First-principles data

With PET-OMat-S (machine-learned potential), we obtain for Y2OsNiSi2Ge2 [Pm, no. 6] an energy of mixing from Y2OsNiGe4 and Y2OsNiSi4 in the Amm2 structure of 2.787 meV/atom.